| Compound | System | Functional | Result |
|---|---|---|---|
| transition state of the gas-phase protolysis MnCp2 + CH3C(O)OH → Mn(CH3C(O)O)Cp + CpH | sextet path | ωB97X-D3(BJ) | interatomic distance R(H-C) of the incipient bond 1.36 Å; Mayer bond order of the forming H-C bond 0.48 |
| the transition state of the gas-phase protolysis Zn(C2H5)2 + (CH3)3CNH2 → Zn((CH3)3CNH)(C2H5) + C2H6 | singlet path | ωB97X-D3(BJ) | interatomic distance R(H-C) of the incipient bond 1.47 Å; Mayer bond order of the forming H-C bond 0.46 |
| the transition state of the gas-phase protolysis Ga(C2H5)3 + CH3CH2OH → Ga(CH3CH2O)(C2H5)2 + C2H6 | singlet path | ωB97X-D3(BJ) | interatomic distance R(H-C) of the incipient bond 1.45 Å; Mayer bond order of the forming H-C bond 0.39 |
| product complex of the gas-phase silylation MoH2(EtCp)2 + SiH4 → MoH2(EtCp)(SiH3) + EtCpH | singlet; EtCpH: 1-ethylcyclopentadiene | ωB97X-D3(BJ) | H–C distance (bond formed in the reaction) 1.10 Å; Mayer bond order for the hydrogen–carbon bond established in the course of the reaction 0.93 |
| SiCl(CH3)2(OCH3) + CH3OH → SiCl(CH3)(OCH3)2 + CH4 TS (protolysis, gas phase) | on the singlet potential energy surface | ωB97X-D3(BJ) | interatomic distance R(H-C) of the incipient bond 1.48 Å; Mayer bond order of the forming H-C bond 0.34 |
| Mo(CH2CHCH2)4 + N2H4 → Mo(CH2CHCH2)3(NH2NH) + CH3CHCH2 TS (protolysis, gas phase) | on the singlet potential energy surface | ωB97X-D3(BJ) | interatomic distance R(H-C) of the incipient bond 1.31 Å; Mayer bond order of the forming H-C bond 0.67 |
| transition state of the gas-phase protolysis NbH3Cp2 + HI → NbH3CpI + CpH | step 2 of the 2-step path with 2S+1 = 1 | ωB97X-D3(BJ) | H–C distance (bond formed in the reaction) 1.12 Å; Mayer bond order for the hydrogen–carbon bond established in the course of the reaction 0.82 |
| the product complex of the gas-phase protolysis TaH3Cp2 + N2H4 → TaH3(NH2NH)Cp + CpH | singlet | ωB97X-D3(BJ) | H–C distance (bond formed in the reaction) 1.10 Å; Mayer bond order for the hydrogen–carbon bond established in the course of the reaction 0.90 |